Calculated properties

## Ag2ReCl6 (No. 148)
r2SCAN+rVV10 results
rms displacement along one axis at 298 K (Ag): 0.288 Å
rms displacement along one axis at 298 K (Re): 0.126 Å
rms displacement along one axis at 298 K (Cl): 0.160 Å

## Fe2P2O7 (P-1)
r2SCAN+U and HSE06 results
strongest infrared line: 1073 cm-1
strongest infrared line's intensity: 2196 km/mol
total infrared intensity: 8870 km/mol
highest polar longitudinal frequency: 1220 cm-1